According to LAK on r²SCAN geometries, an In atom (with a share of the trapped electrons; neighbours O at 2.05, 2.13, 2.14 and 2.35 Å; nearest metal Ga at 3.27 Å; 1.92 Å from the defect) at an O vacancy (charge 0; the missing O was bonded to 2 In and 1 Ga; nearest metals In at 1.9 Å, In at 2.1 Å, Ga at 2.2 Å, In at 3.6 Å and In at 3.6 Å) in non-crystalline In-Ga oxide of metal composition In:Ga = 2:1 (remark: such values missed their lab check, which had only other elements; a learned potential made the glass; it may ionize in a larger cell) has a ¹¹⁵In C_Q of -107 MHz and a quadrupole asymmetry parameter η of 0.30.
According to r2SCAN meta-GGA, an In atom (bonded to 6 O; 3.71 Å from the defect) at interstitial H (charge -1; as a hydroxyl; nearest metals Zn at 2.5 Å, In at 2.7 Å, In at 2.9 Å, In at 2.9 Å and In at 3.1 Å) in non-crystalline In-Zn oxide of metal composition In:Zn = 5:1 (remark: such values missed their lab check, which had only other elements; a learned potential made the glass; it may ionize in a larger cell; metals trap two of the electrons, and in HSE06 such forms are almost never as stable as charge +1; includes a lasting rearrangement of the glass) has a ¹¹⁵In C_Q of 230 MHz and a quadrupole asymmetry parameter η of 0.27.
According to HSE06 on r²SCAN geometries, an In atom (neighbours O at 2.00, 2.04, 2.08 and 2.12 Å; nearest metal Zn at 2.93 Å; 2.39 Å from the defect) at an O vacancy (charge +2; the missing O was bonded to 3 In and 1 Ga; nearest metals In at 2.4 Å, In at 2.4 Å, In at 2.5 Å, Ga at 2.6 Å and Ga at 2.6 Å) in a-InGaZnO (In:Ga:Zn = 2:3:1) (remark: such values missed their lab check, which had only other elements; a learned potential made the glass; includes a lasting rearrangement of the glass) has a ¹¹⁵In C_Q of 210 MHz and a quadrupole asymmetry parameter η of 0.54.
According to LAK on r²SCAN geometries, an In atom (bonded to 5 O at 2.11 to 2.17 Å) in amorphous In-Ga-Zn oxide (In:Ga:Zn = 3:1:1) (defect-free, quenched sample 8) (remark: such values missed their lab check, which had only other elements; a learned potential made the glass; the sign means little, as η is near 1) has a ¹¹⁵In C_Q of -130 MHz.
At the LAK on r²SCAN geometries level, an In atom (bonded to 6 O at 2.10 to 2.28 Å) in a-InGaZnO (In:Ga:Zn = 4:1:1) (defect-free, quenched sample 5) (remark: such values missed their lab check, which had only other elements; a learned potential made the glass) shows a ¹¹⁵In C_Q of -203 MHz.
At the LAK on r²SCAN geometries level, an In atom (bonded to 6 O; 2.44 Å from the defect) at interstitial H (charge -1; as a hydroxyl; nearest metals In at 2.4 Å, In at 2.6 Å, In at 2.8 Å, In at 2.8 Å and In at 3.5 Å) in non-crystalline In-Ga oxide of metal composition In:Ga = 3:1 (remark: such values missed their lab check, which had only other elements; a learned potential made the glass; it may ionize in a larger cell; metals trap two of the electrons, and in HSE06 such forms are almost never as stable as charge +1; includes a lasting rearrangement of the glass) shows a ¹¹⁵In C_Q of -138 MHz.
At the HSE06 on r²SCAN geometries level, an In atom (bonded to 6 O; 2.74 Å from the defect) at an O vacancy holding two H (charge +2; as one H on metal and a hydroxyl; the missing O was bonded to 1 In, 1 Ga and 1 Zn; nearest metals Zn at 1.9 Å, Ga at 1.9 Å, In at 2.3 Å, Ga at 3.3 Å and In at 3.7 Å) in a-InGaZnO (In:Ga:Zn = 3:2:1) (remark: such values missed their lab check, which had only other elements; a learned potential made the glass) shows a ¹¹⁵In C_Q of -308 MHz.
According to r2SCAN meta-GGA, an In atom (bonded to 6 O; 3.80 Å from the defect) at an O vacancy holding one H (charge +1; as H on metal; the missing O was bonded to 2 In and 2 Zn; nearest metals Zn at 1.9 Å, In at 2.1 Å, In at 2.2 Å, Zn at 2.7 Å and Zn at 3.4 Å) in amorphous In-Zn oxide (In:Zn = 1:2) (remark: such values missed their lab check, which had only other elements; a learned potential made the glass; includes a lasting rearrangement of the glass) has a ¹¹⁵In C_Q of -170 MHz and a quadrupole asymmetry parameter η of 0.81.
According to LAK on r²SCAN geometries, an In atom (neighbours O at 2.08, 2.10, 2.14 and 2.30 Å; H at 1.88 Å; nearest metal In at 3.29 Å; 1.88 Å from the defect) at an O vacancy holding two H (charge +2; as one H on metal and a hydroxyl; the missing O was bonded to 3 In; nearest metals In at 2.2 Å, In at 2.3 Å, In at 2.4 Å, In at 3.2 Å and In at 3.2 Å) in amorphous In2O3 (remark: such values missed their lab check, which had only other elements; a learned potential made the glass) has a ¹¹⁵In C_Q of 359 MHz and a quadrupole asymmetry parameter η of 0.27.
At the LAK on r²SCAN geometries level, an In atom (bonded to 5 O; 2.61 Å from the defect) at interstitial H (charge -1; as a hydroxyl; nearest metals Ga at 2.5 Å, Ga at 2.6 Å, In at 2.6 Å, Ga at 2.8 Å and In at 2.8 Å) in amorphous In-Ga oxide (In:Ga = 1:2) (remark: such values missed their lab check, which had only other elements; a learned potential made the glass; metals trap two of the electrons, and in HSE06 such forms are almost never as stable as charge +1; includes a lasting rearrangement of the glass) shows a ¹¹⁵In C_Q of 181 MHz.
According to r2SCAN meta-GGA, an In atom (bonded to 5 O; 2.30 Å from the defect) at an O vacancy holding one H (charge +1; as H on metal; the missing O was bonded to 1 In and 2 Zn; nearest metals Zn at 1.9 Å, Zn at 2.0 Å, In at 2.3 Å, Zn at 2.8 Å and Zn at 3.1 Å) in amorphous In-Ga-Zn oxide (In:Ga:Zn = 5:1:6) (remark: such values missed their lab check, which had only other elements; a learned potential made the glass; includes a lasting rearrangement of the glass) has a ¹¹⁵In C_Q of 294 MHz and a quadrupole asymmetry parameter η of 0.83.